Calculated properties

Sc₃GeN (P4/mbm, #127); r2SCAN meta-GGA; permittivity at 633 nm (ε1): 4.1; permittivity at 633 nm (ε2): 9.7
C₃H₁₁ClNOP (P1̄, #2); r²SCAN+SOC; valence spin splitting: 0.00 meV; valence spin splitting coefficient α: 0.00 eV Å; conduction spin splitting: 0.00 meV; conduction spin splitting coefficient α: 0.00 eV Å
RbScTe2 (P63/mmc); r²SCAN shifted to the HSE06 gap+SOC; calculated onset above band gap: 0.67 eV; onset of direct absorption at 10 per μm: 2.33 eV; direct absorption at 589 nm: 4.6 per μm; efficiency of an ideal solar cell 0.5 μm thick by direct absorption: 13.5 %
UHIBr (R3m, #160); r²SCAN+rVV10; energy above hull: 1 meV/atom; cohesive energy: 4.02 eV/atom; density: 7.09 g/cm³; formation energy with spin-orbit coupling: -1.165 eV/atom
Y2IrSi2 (C2/m); r2SCAN meta-GGA; elastic constant (C11): 190 GPa; elastic constant (C12): 85.4 GPa; elastic constant (C13): 51.8 GPa; elastic constant (C22): 224 GPa; elastic constant (C23): 62.6 GPa; elastic constant (C33): 233 GPa
NbMn₄Ga (F4̄3m, #216); r2SCAN meta-GGA; bulk modulus: 116 GPa
Tl3In3GeBr8 (R-3m); r²SCAN+rVV10; volume: 37.1 Å³ per atom
Zr₅InGa₂ (I4/mcm, #140); r2SCAN meta-GGA; resistivity times mean free path along worst axis: 28.2 ×10⁻¹⁶ Ω m²; spin polarisation of current: 45 %